DFT (PBEsol) predicts that a (1 1 0)-oriented tetragonal YScRuAg surface (No. 99) (thickness t = 9.3 Å) has a surface energy of 1.40 J/m².
DFT (PBEsol) predicts that a freestanding sheet of monoclinic CaOBr (No. 12) (2 monolayers) has an electron affinity of 4.41 eV.
HSE06 hybrid DFT predicts that the Ag_Ti defect in Cr3Si-type Ti3Pt (1 out of 24) has a density of states within about 0.4 eV of the Fermi level of 0.725 states/eV per atom.
DFT (PBEsol) gives the C_O defect (site 3 of 4) in orthorhombic TaVO5 (No. 62) (1 out of 20) (remark: doubtful: differences from other cells or methods may come from unequal k-meshes, smearings or other settings) a largest spin moment on one atom of 0.811 μB.
HSE06 hybrid DFT gives a neutral O vacancy (4-fold site) in Ba2BiNbO6 (I4/m) (40-atom cell, from the pure elements) (remark: doubtful: it includes the strain energy of another functional's geometry) a defect formation energy of 3.71 eV.
PET-MAD-S 1.6 (machine-learned potential) gives CdZn5Te6 (Cm) a bulk modulus of 45 GPa.
DFT (PBEsol) predicts that the Pd_Ir defect (site 1 of 3) in trigonal Ru5Ir3AgCu (No. 156) (dopant: Pd, 16.7%) has a lattice constant a of 2.696 Å, a lattice constant c of 21.91 Å, a mean distance from the doped site to its 12 nearest neighbours of 2.711 Å and a change in volume per atom of 0.174 %.
SevenNet-0 (machine-learned potential) gives cubic ordered In0.25Ga0.75Sb (No. 221) a shear modulus (Hill average) of 19.19 GPa, a Young's modulus (Hill average) of 50.63 GPa, a highest zone-centre vibration of the computed cell of 134.3 cm⁻¹, a Poisson's ratio (Hill average) of 0.319, a longitudinal speed of sound in a polycrystal of 3.319 km/s and a transverse speed of sound in a polycrystal of 1.711 km/s.
HISS predicts that a (1 1 0)-oriented monoclinic NaLiZnSe2 surface (No. 12) (thickness t = 15.2 Å) has a calculated smallest direct gap of 3.166 eV.
MACE-MPA-0 (machine-learned potential) gives tetragonal YMnGe (No. 129) an elastic constant C44 of 46.44 GPa, a Poisson's ratio (Hill average) of 0.253, a longitudinal speed of sound in a polycrystal of 4.500 km/s, a transverse speed of sound in a polycrystal of 2.587 km/s and an elastic Debye temperature of 318.1 K.
DFT-LDA gives a freestanding sheet of orthorhombic BiSF (No. 62) (2 monolayers) a calculated smallest direct gap of 1.908 eV.
DFT (PBEsol) predicts that tetragonal Ga6AlP7 (No. 119) has a calculated widest gap near the Fermi level of 1.404 eV and a calculated gap between filled and empty levels of 1.404 eV.